We ran DFT (PBEsol) on ordered Mg₁.₅Zn₀.₅Au in Cmmm (-1% [010] uniaxial strain) and found that its cell volume per atom is 17.1 Å³/atom.
When InAl3P2SbAs in Cm (-2% biaxial strain in the (100) plane) is calculated with PET-MAD-S 1.6+D3(BJ) (machine-learned potential), the cell volume per atom is 23.3 Å³/atom.
We ran PET-OMat-S (machine-learned potential) on Ba₄SbTe₂I in F222 and found that its total energy with respect to the I4/mmm-ordered phase is 18.17 meV/atom.
We ran r2SCAN meta-GGA on SrNiSeO₆ in P312 and found that its bulk modulus K is 122 GPa.